1. FePO4-II: r2SCAN, quasi-harmonic to first order direction-averaged linear expansion coefficient αL(300 K) computed with the r2SCAN functional 9.1 ppm/K, average linear thermal expansion coefficient from 300 to 1000 K calculated with r2SCAN 10.5 ppm/K, Grüneisen γ (300 K, r²SCAN) 1.07, (∂P/∂T)_V at 300 K (r2SCAN) 2.67 MPa/K